DFT results

We ran HSE06 on the (10-10) face of Ga1 Ge2 Hf3 Ir3 in P-62m, no. 189 (22.5-Å-thick slab) and found that its calculated energy gap is 0.00 eV.
We ran HSE06 on Au1 C8 Si7 in P1, no. 1 (middle pair) (remark: doubtful: it includes the strain energy of another functional's geometry) and found that its E_int of the pair (< 0 for attraction) is 0.473 eV.
When the (11-20) face of Au1 Hf1 In1 in P-6m2, no. 187 (9.3-Å-thick slab) is calculated with MACE-MPA-0 (machine-learned potential), the γ_surf is 1.01 J m⁻².
When a neutral Pb-on-U antisite defect in AuCu3-type UPb3 (U-rich environment, 32 atoms per supercell) is calculated with TM (remark: not the ground state; doubtful: it includes the strain energy of another functional's geometry), the E_f is 0.05 eV.